Simulation summary

At the GGA-PBE level, rutile hafnium oxide shows a relative energy E_rel (reference: Pca21 structure) of -2.12 meV per atom. At the GGA-PBEsol level, ZrO2 (space group P42/nmc) shows a relative energy E_rel (reference: Pca21 structure) of 8.87 meV per atom.